Calculations on a C atom (bonded to H and 2 C, and to Ge of the surface) of intact adsorbed Pt(MeCp)Me3 on bare (100)-oriented germanium surface with asymmetric dimers in a primitive (2×2) pattern (coverage = 0.78/nm2) with r2SCAN on r2SCAN+rVV10 geometries (remark: partly dissociated, with a bond stretched by over 18%; at best metastable, as a reacted form is lower) yield a Bader charge of C (ground state) of -0.30 e, a Bader charge of C (with the core hole, counting its charge) of -1.21 e and an adsorbate's gain of Bader electrons with the core hole (which overstates the charge transfer) of 0.44.

Calculations on a C atom (bonded to 2 H and 2 C, and to W of the surface) of intact adsorbed tricarbonyl(1,3-cyclohexadiene)ruthenium on bare (110)-oriented tungsten surface (coverage = 0.88/nm2) with r2SCAN on r2SCAN+rVV10 geometries (remark: partly dissociated, with a bond stretched by over 18%) yield a Bader charge of C (ground state) of -0.08 e, a Bader charge of C (with the core hole, counting its charge) of -1.06 e and an adsorbate's gain of Bader electrons with the core hole (which overstates the charge transfer) of 0.71.

Calculations on a C atom (bonded to H and 2 O) of intact adsorbed HCOOH on F-terminated amorphous HfO2 (6.7 F nm⁻²) (coverage = 0.84/nm2) with r2SCAN on r2SCAN+rVV10 geometries (remark: one small patch, and a learned potential made the glass; the surface is metastable, as it has a lower form; at best metastable, as a reacted form is lower; a bond of the surface opens) yield a Bader charge of C (ground state) of 1.65 e.

With r2SCAN on r2SCAN+rVV10 geometries, we obtain for a C atom (bonded to H and 2 C, and to Mo of the surface; one of 2 alike) of intact adsorbed Ru(EtCp)2 on bare (110)-oriented molybdenum surface (coverage = 0.89/nm2) (remark: partly dissociated, with a bond stretched by over 18%) a Bader charge of C (ground state) of -0.24 e, a Bader charge of C (with the core hole, counting its charge) of -1.19 e, an adsorbate's gain of Bader electrons with the core hole (which overstates the charge transfer) of 0.87 and a range of the initial-state C 1s shifts over the like atoms (highest less lowest) of 0.17 eV.

With r2SCAN on r2SCAN+rVV10 geometries, we obtain for a C atom (in C8H24GeO2SbSi2; bonded to 3 H and O; one of 2 alike) of the adsorbed product of the step O-Ge(OMe)3* + Sb(SiMe3)3 → O-Ge(OMe)2(Sb(SiMe3)2)* + SiMe3(OMe) (earlier: Ge(OMe)4 binds at O-H and loses OMe as MeOH) on α-cristobalite SiO2 (101) with silanol number αOH = 4.9 nm⁻² (single silanols) (coverage = 0.61/nm2) (remark: the product may have lower forms; less sure, as electrons probably drifted into a level that the hole pulls down) a Bader charge of C (with the core hole, counting its charge) of -0.55 e and an adsorbate's gain of Bader electrons with the core hole (which overstates the charge transfer) of 0.08.

Calculations on a C atom (in C5H7O2, which has no bond to the surface; bonded to O and 2 C; one of 2 alike) of reacted acetylacetone (enol) (split into C5H7O2 (with no bond to the surface) and H (on N)) on β-Si3N4(10-10) with 4.5 NH2 and 4.5 NH per nm² (coverage 0.76 per nm²) with r2SCAN on r2SCAN+rVV10 geometries (remark: other products may be lower) yield a Bader charge of C (ground state) of 0.82 e, a Bader charge of C (with the core hole, counting its charge) of -0.30 e and an adsorbate's gain of Bader electrons with the core hole (which overstates the charge transfer) of 0.13.

With r2SCAN meta-GGA, we obtain for carbon incorporated on the aluminum sublattice adjacent to zirconium incorporated on the aluminum sublattice (C_Al–Zr_Al) in alpha-aluminum(III) oxide in R-3c (charge +2, atom: C with 3 O at 1.30 Å, part of the defect) a Bader charge of C (ground state) of 2.30 e.

With r2SCAN on r2SCAN+rVV10 geometries, we obtain for a C atom (in C2H5; bonded to 2 H and C, and to Pd of the surface; one of 2 alike) of reacted AlEt3 (split into C2H5Al (on Pd) and 2 × C2H5 (on Pd)) on bare Pd(111) (coverage 0.95 per nm²) (remark: other products may be lower) a Bader charge of C (ground state) of -0.11 e, a Bader charge of C (with the core hole, counting its charge) of -1.04 e and an adsorbate's gain of Bader electrons with the core hole (which overstates the charge transfer) of 0.84.

With r2SCAN on r2SCAN+rVV10 geometries, we obtain for a C atom (in C8H22N2Si; bonded to 3 C and N; C-C 1.52 to 1.53 Å, C-N 1.54 Å) of reacted SiH2(NHtBu)2 (turned into C8H23N2Si (with H from the slab, on Ru)) on Ru(0001) with 1 ML of H in fcc sites (coverage = 0.63/nm2) (remark: other products may be lower) a Bader charge of C (ground state) of 0.30 e.

With r2SCAN on r2SCAN+rVV10 geometries, we obtain for a C atom (bonded to 2 H, C and S; one of 2 alike) of intact adsorbed Et2S on bare (111)-oriented copper surface (coverage = 1.14/nm2) a Bader charge of C (ground state) of -0.10 e, a Bader charge of C (with the core hole, counting its charge) of -1.06 e and an adsorbate's gain of Bader electrons with the core hole (which overstates the charge transfer) of 0.62.

Calculations on a C atom (in C6H5CoO; bonded to O and Co, and to Pt of the surface) of the adsorbed product of the step CoCp(CO)2 → Co(C5H5)(CO)* + CO* on bare Pt(111) (coverage 0.94 per nm²) with r2SCAN on r2SCAN+rVV10 geometries (remark: not fully relaxed in its magnetic state; the product may have lower forms) yield a Bader charge of C (ground state) of 0.90 e, a Bader charge of C (with the core hole, counting its charge) of 0.23 e and an adsorbate's gain of Bader electrons with the core hole (which overstates the charge transfer) of 1.04.

Calculations on a C atom (in C10H24N3W; bonded to 3 H and C; one of 6 alike) of the adsorbed product of the step W(NtBu)2(NMe2)2 → W(NtBu)2(NMe2)* + NMe2* on clean (100)-oriented TiN surface (coverage = 0.86/nm2) with r2SCAN on r2SCAN+rVV10 geometries (remark: the product may have lower forms; the hole is probably overscreened in this small cell) yield a Bader charge of C (with the core hole, counting its charge) of -1.11 e and an adsorbate's gain of Bader electrons with the core hole (which overstates the charge transfer) of 0.64.